At the r2SCAN ΔSCF level, a pair made of a Hf dopant on a Ge site and a Si dopant on a Ge site in alpha-quartz GeO2 (P3_121, No. 152) (charge 0, atom: Hf with 4 O at 1.94 Å, part of the defect) (remark: such values missed their lab check, which had only other elements; the frozen core may make Hf's shifts 10 to 20% too large) shows a ΔEB(Hf 4f) relative to Hf_Ge (q = 0) of 0.06 eV, an initial-state contribution to the Hf 4f core-level shift relative to substitutional Hf on the Ge site in charge state 0 of 0.02 eV and a core-hole screening contribution to the Hf 4f binding-energy shift with respect to substitutional Hf_Ge with charge 0 of 0.04 eV.

At the RPBE//r2SCAN+rVV10 level, the reaction SiH2Cl2(g) → SiH2Cl* + Cl* (dissociative adsorption; SiH2Cl goes to the Ga adatom and Cl to the Ga rest atom) at an adatom and the nearest rest atom (bare Ga and bare Ga) on clean (2×2)-reconstructed GaN(0001) with gallium adatoms (periodic surface cell, 1.05 nm²) (remark: r2SCAN+rVV10 missed its lab check on barriers) shows an Ea from the adsorbed state of 0.17 eV, a relative energy of the transition state (zero = separated reactants) of 0.51 eV and an Ea,overall (largest energy increase from any state to a later one) of 0.51 eV.

According to ωB97M-V/SMD//B3LYP-D4, the aqueous-phase reaction Si(C6H5)(OH)2-OSiH3 + HF breaking the Si-O bond (cluster model of a low-k film or silane monolayer) (associative attack at 1 molar etchant, with 3 more water molecules included explicitly) (remark: this method missed its lab check; the change with temperature is unreliable) has a free energy of activation ΔG_act (80 °C, max. rise from reactants or any prior minimum) of 63.5 kJ mol⁻¹ and a log10 of the pseudo-first-order Eyring rate constant per bond in s⁻¹ at 80 °C and 1 mol/L etchant of 3.5.

According to ωB97X-D3(BJ), the gas-phase conversion of Zr(NH2)F3 to Zr(NH2)2F2 via protonolysis by NH3 with release of HF has a ΔSr(T = 298 K, P = 1 bar) of -7.6 J/(mol K) and a ZPE correction to ΔH_rxn of -6.1 kJ mol⁻¹.

According to rev-vdW-DF2, the reaction Hf(N(CH3)2)4(g) + 1/3 Si3H8(g) → HfSi(s) + 4 CH3NCH2(g) + 10/3 H2(g) (remark: this method missed its lab check, putting depositions too far uphill) has a ZPE-uncorrected reaction energy (electronic energies only) of 4.82 eV, a reaction free energy ΔG(T = 200 °C, pi = 1 bar for each gas) of 0.34 eV, a reaction free energy ΔG(T = 300 °C, pi = 1 bar for each gas) of -0.44 eV and a reaction free energy ΔG(T = 400 °C, pi = 1 bar for each gas) of -1.23 eV.

According to PBEsol on r2SCAN geometries, a lattice S atom given an initial recoil energy in MoS2 (2H polytype, bonded to 3 Mo, 150-atom supercell at 0 K, r2SCAN+rVV10 lattice, recoil along [0.7 0.3 -1 0.48], 31° off a bond direction, passing 0.8 Å from the S atom 4.4 Å ahead, single trajectory at 51.4 eV recoil) (remark: not checked against measurements) has a stored energy of the relaxed damage of 5.70 eV.

At the r²SCAN level, a pair made of a substitutional Bi atom and a substitutional Bi atom in diamond cubic Si (in the q = 0 charge state) (remark: such values missed their lab check; one k-point can split like atoms by about 0.3 eV; the frozen core may make Si's shifts 10 to 20% too large) shows a Si 2p ΔBE (initial state, defective minus perfect crystal, 3-atom average at 4.8 Å from the defect center) of 0.09 eV and a Si 2p ΔBE (initial state, defective minus perfect crystal, 3-atom average at 6.3 Å from the defect center) of -0.13 eV.

According to r²SCAN, a Si dangling bond (backed by two Si and one Ge, a centre of the Pb family) with added H near the interface of SiO2 layer on Si0.75Ge0.25(001) strained to match silicon in-plane (0.9 Å from interface 1 on the Si0.75Ge0.25 side) (remark: one site in one model; shallow levels aren't counted; a lower structure may be missing) has a thermodynamically stable charge state for all Fermi levels in the Si0.75Ge0.25 gap of 0.00 e.

At the r2SCAN+rVV10 on rescaled rev-vdW-DF2 geometries level, Ru(10-11) with one Ru atom 2.3 Å below the surface replaced by Zn (remark: the same calculation in rev-vdW-DF2 missed its lab check on pure metals) shows a substitution energy of Zn for Ru relative to bulk Zn and bulk Ru of 0.63 eV and a segregation energy relative to the equivalent site 4.4 Å below the surface (negative if this site is favored) of 0.21 eV.

According to transition-state theory on RPBE//r2SCAN+rVV10, the etch step *TiF + HF(g) → *TiF-F + H (on 1 O) (HF splitting its H-F bond) on fluorinated rutile TiO2(110), with 5.2 terminal F and 5.2 bridging F per nm² (1.15 nm² cell) (remark: not checked against measurements; sensitive to the slab's thickness; the surface is metastable, as it has a lower form) has a log10 of the reaction rate per free site (s⁻¹) from the gas at 1 Torr and 25 °C of -18.3, a log10 of the reaction rate per free site (s⁻¹) from the gas at 1 Torr and 250 °C of -9.5 and a log10 of the reaction rate per free site (s⁻¹) from the gas at 1 Torr and 600 °C of -4.8.

According to DD-PBE0 on HSE06 geometries, a pair made of a C dopant on an O site and a Sc dopant on a Hf site in HfO2 (Pca2_1, No. 29) (charge 0, spin 1/2, on the O site with 3 Hf at a mean 2.10 Å, about C1 symmetry, nucleus: Hf with 6 O at 2.08 to 2.31 Å and 1 C at 2.35 Å, 2.35 Å from the atom with the most spin) (remark: this charge is never the stable one; the electron may be partly the host's own) has a net spin within the atom's Voronoi cell of 0.059 electrons.

According to r2SCAN with semicore states, an O atom (bonded to 2 In and 2 Ga at 1.95 to 2.47 Å) in amorphous In-Ga-Zn-O (In:Ga:Zn = 3:1:1) (defect-free, melt-quenched sample 6) (remark: such values missed their lab check; a learned potential made the glass) has a ¹⁷O quadrupole coupling constant (C_Q) of 1.30 MHz.

According to rev-vdW-DF2, the reaction Ir(hfac)(CO)2* + O* → Ir(CO)2* + CF3C(O)2CHC(CF3)O* on Ir(100) (hfac: hexafluoroacetylacetonate) (remark: this method puts whole depositions too far uphill) has a reaction energy with each species adsorbed separately of -0.12 eV.

At the ωB97M-V/SMD//B3LYP-D4 level, the first intermediate in the aqueous cleavage of the Si-N bond of Si(CH3)2(NH2)-NHSiH3 (a cluster model of SiCN) by two HF (3 further explicit waters, etchant at 1 mol/L, its parts already together, associative path; at this point: adduct) shows a Wiberg bond order between the central Si and the leaving N of 0.74, an intrinsic atomic orbital (IAO) charge on the Si center of 1.62 e, a charge of the departing N atom in the intrinsic atomic orbital basis of -1.14 e and a Si-F Wiberg bond order (new bond) of 0.42.

According to HSE06 on r2SCAN geometries, an O atom (bonded to 2 In, 1 Ga and 1 Zn; 2.94 Å from the defect) at interstitial H (charge -1; as a hydroxyl; nearest metals Zn at 2.5 Å, Zn at 2.8 Å, In at 2.8 Å, In at 2.8 Å and Zn at 2.8 Å) in amorphous In-Ga-Zn-O (In:Ga:Zn = 5:1:3) (remark: such values missed their lab check; a learned potential made the glass; it may ionize in a larger cell; metals trap two of the electrons, and in HSE06 such forms are almost never as stable as charge +1; includes a lasting rearrangement of the glass) has a ¹⁷O quadrupole coupling constant (C_Q) of -2.11 MHz.

According to PBEsol, Y on W's site at the ⟨100⟩ edge dislocation in W (Im-3m) (Burgers vector ⟨100⟩, line along ⟨011⟩, glide plane (011), one defect per 8.9 Å of line) has a dNN(Y) in the bulk of 2.80 Å and a Löwdin partial charge of Y in bulk material of -0.43 e.